DFT results

At the GGA-PBEsol level, a (001) slab of rutile HfO2 (P42/mnm, tetragonal) (9.6 Å slab) shows an E_vac − E_VBM of 6.1 eV. According to LDA, the (010) surface of MgZnO2 (C2/m) (4.6 Å film) has an E_vac − E_VBM of 4.8 eV. At the GGA-PBEsol level, a (11-20) slab of rhombohedral CdHgSSe (R3m, rhombohedral) (4.2 Å slab) shows an E_vac − E_VBM of 5.6 eV. At the GGA-PBE level, the (11-20) surface of In2PSb (P3m1) (8.7 Å film) shows an E_vac − E_VBM of 4.9 eV. According to HSE06@PBE, the (010) surface of monoclinic NaOH (P21/m) (8.4 Å film) has an E_vac − E_VBM of 5.7 eV. At the r²SCAN+D3(BJ) level, a (11-20) slab of rhombohedral ScAlO3 (R3c, rhombohedral) (5.1 Å slab) shows an E_vac − E_VBM of 6.7 eV. At the r²SCAN level, the (11-20) surface of ScInN2 (R-3m) (6.5 Å film) shows an E_vac − E_VBM of 4.4 eV. According to r²SCAN+D4, a (100) slab of theta-Al2O3 (11.5 Å slab) has an E_vac − E_VBM of 7.3 eV. According to GGA-PBEsol, a (100) slab of orthorhombic CsSrBr3 (Pnma, orthorhombic) (16.8 Å slab) has an E_vac − E_VBM of 6.6 eV. At the PBE0@PBE level, a (100) slab of rutile-type SiO2 (10.6 Å slab) shows an E_vac − E_VBM of 10.4 eV. As measured, SiO2 (amorphous) has an ionisation energy of 9.4 eV. According to LDA, an isolated sheet of Y2Te2S has an E_vac − E_VBM of 5.9 eV. At the HSE06@PBE level, an isolated sheet of delta-GaSe (P63mc, hexagonal) (4-layer stack) shows an E_vac − E_VBM of 5.6 eV. Experiment gives GaSe (phase not stated) an ionisation energy of 5.4 eV.